First-principles data

Formula, Space group, Case, Theory, Remark, Result
surface reaction Co(CO)2(NO)_ads → Co(CO)2_ads + NO_ads at the Co/Si-terminated (110) surface of CoSi2, -, -, harmonic transition-state theory on r2SCAN+rVV10//rev-vdW-DF2, the same calculation in rev-vdW-DF2 missed its lab check on barriers, "log10 k_fwd (s⁻¹) at 200 °C 6.5; log10 k_fwd (s⁻¹) at 300 °C 7.6; log10 k_fwd (s⁻¹) at 400 °C 8.4; lg(k_rev/s⁻¹) at 300 °C, site-normalised, unit coverages 6.1"
non-crystalline Al2O3, -, "one Ne atom, diffusion bottleneck in one simulation cell, ring of 5 Al + 5 O, center 1.81 Å from the nearest unperturbed host atom, closest contact d(Ne–Al) = 2.17 Å", PBE0-D3(BJ) on r2SCAN+rVV10 geometries, not checked against measurements; a learned potential made the glass; bonds of the glass change, "E_a for permeation (highest transition state on the easiest route through the glass vs. the free gas) 3.26 eV; percolation barrier for diffusion through the glass, measured from the deepest site 3.11 eV"
"layered hexagonal GaN doped with 4.17 cat% B, held flat", -, "epitaxially strained to the (0001) plane of the wurtzite phase at +2% biaxial strain, single Ga46B2N48 SQS", r2SCAN+rVV10, not checked against measurements, lattice parameter a 3.214 Å; c-axis lattice parameter 4.949 Å
a 2-atom In cluster on Al(111), -, "lowest form found, unreacted with the surface", RPBE, the same calculation in r2SCAN+rVV10 missed its lab check, island binding energy per atom with respect to well-separated adatoms (> 0 if bound) 0.05 eV; E_(N−1) + E_1 − E_N (adsorbed clusters and isolated adatom) 0.10 eV; E_b = (E_slab + n E_atom − E_cluster/slab)/n 1.97 eV
electron-impact dissociative attachment of SFBr gas forming SBr and F⁻, -, -, r2SCAN-D4//ωB97X-D3(BJ), not checked against measurements, thermochemical threshold at 0 K 0.12 eV
amorphous SiO2 surface with Si-CH3 species at an areal density of 4.1 nm⁻², -, "N atom (in a molecule with no bond to the surface; bonded to 2 C) of intact adsorbed imidazole, adsorbate coverage of 0.69 per nm²", r2SCAN ΔSCF on r2SCAN+rVV10 geometries, "not checked against measurements; one small patch, and a learned potential made the glass", core-level N 1s binding-energy shift (relative to N bonded to 2 C in gaseous imidazole) -1.30 eV; initial-state part of the N 1s shift (relative to N bonded to 2 C in gaseous imidazole) -0.31 eV; final-state (screening) part of the N 1s shift (relative to N bonded to 2 C in gaseous imidazole) -0.99 eV
monoclinic HfO2, -, "F_i center, charge -1, atom: F with 3 Hf at 2.14 to 2.46 Å and 6 O at 2.25 to 2.58 Å, part of the defect", PBEsol ΔSCF on r2SCAN geometries, "such values missed their lab check, which had only other elements", F 1s core-level shift with respect to F_O in the +1 charge state -2.10 eV
gaseous MoCl3Br2, -, name: dibromotrichloromolybdenum, binary-encounter-Bethe (BEB) theory on Hartree-Fock orbitals with an ωB97M-V threshold, not checked against measurements; its ionization threshold is unsure; Hartree-Fock's electronic state may differ from DFT's, total EI cross section (70 eV) 20.1 Å²; total EI cross section (100 eV) 19.3 Å²; total EI cross section (200 eV) 14.9 Å²; total EI cross section (500 eV) 8.61 Å²; total EI cross section (1000 eV) 5.17 Å²
gas-phase oxidative addition Ru(C2H5)Cp(CO) + SiH4 → RuH(C2H5)(SiH3)Cp(CO), -, -, ωB97M-V//ωB97X-D3(BJ), this method missed its lab check on transition metals' reaction enthalpies; the bond is only partly broken in the product, "reaction enthalpy ΔH_r (298 K) -86.6 kJ/mol; ΔG_rxn (100 °C, 1 bar) -31.3 kJ/mol; ΔG_rxn (200 °C, 1 bar) -16.4 kJ/mol; ΔG_rxn (300 °C, 1 bar) -1.6 kJ/mol; ΔG_rxn (400 °C, 1 bar) 13.1 kJ/mol"
InGaZnO4, "P2/m, monoclinic", "W_In-V_Ga complex, Ga and Zn ordered in rows, charge +2, spin 1, on the In site with 6 O at a mean 2.19 Å, about C1 symmetry, nucleus: O with 2 Ga at 1.89 to 2.17 Å and 2 Zn at 1.98 to 1.99 Å, 4.27 Å from the atom with the most spin", PBEsol on HSE06 geometries, -, isotropic hyperfine parameter a for ¹⁷O -5.75 MHz; anisotropic ¹⁷O hyperfine coupling constant b (A∥ = a + 2b) -6.29 MHz; integrated spin magnetization in the atom's Voronoi volume 0.081 electrons
beta-Ga2O3, C2/m, "Ba on Ga's site, on the 4i site with 4 O neighbours at a mean 1.85 Å", DD-RSH-CAM, the host's gap may be too wide; this method missed its lab check, E(2+/1−) - E_VBM 2.74 eV; E_CBM - E(2+/1−) 3.00 eV
an isolated pair of neutral Sc and Sr atoms, -, lowest electronic state found, scalar-relativistic r2SCAN, -, energy of the next electron configuration found above the lowest at 0.7 Å separation 0.46 eV; energy of the next electron configuration found above the lowest at 0.8 Å separation 0.31 eV; energy of the next electron configuration found above the lowest at 0.9 Å separation 0.73 eV; energy of the next electron configuration found above the lowest at 1 Å separation 0.49 eV; energy of the next electron configuration found above the lowest at 1.1 Å separation 0.69 eV; energy of the next electron configuration found above the lowest at 1.2 Å separation 0.03 eV
the aqueous equilibrium [La(H2O)9]³⁺ + C2H4NO2⁻ ⇌ [La(C2H4NO2)(H2O)8]²⁺ + H2O, -, "ligand, in any protonation state: glycinate", PBE0-D3(BJ)/SMD//B3LYP-D4 with 12 explicit outer waters, the same calculation in ωB97M-V/SMD missed its lab check; the method's mean absolute error on like measurements is 2.2 log units, log K for binding at 25 °C 3.0
Rh(EtCp)(chd)/purge/O3/purge sequence for thermal Rh ALD on Rh(111), -, "doses: 10 Pa for 2 s then 100 Pa for 10 s, with 5 s purges, chd: 1,3-cyclohexadiene", a mean-field microkinetic model on r2SCAN+rVV10//rev-vdW-DF2 (worse than guessing on published processes), "this model missed its lab check; the model has no sink for the precursor's carbon, so any that stays limits growth; the slab's lower magnetic state isn't used; self-limited growth", net per-cycle Rh growth at 200 °C 2.9 atoms/nm²; net per-cycle Rh growth at 300 °C 3.0 atoms/nm²; net per-cycle Rh growth at 400 °C 2.4 atoms/nm²
CdI2-type RhTe2, -, after r2SCAN structural relaxation, r2SCAN + Boltzmann transport with a constant mean free path, "this method missed its lab check; without dispersion, so weakly bound layers or chains may lie too far apart", apparent carrier conc. n_Hall at 295 K (from magnitude of avg. R_H) 2.91 ×10²² cm⁻³; carrier Hall mobility normalised to a mean free path of 1 nm at 295 K 1.55 cm²/(V s)
"surface reaction CHNH_ads → CNH_ads + H_ads on HfN(100), Hf/N termination", -, -, r2SCAN+rVV10//rev-vdW-DF2, the same calculation in rev-vdW-DF2 missed its lab check; the program warned about an electronic state, transition-state energy relative to the adsorbed reactant 1.04 eV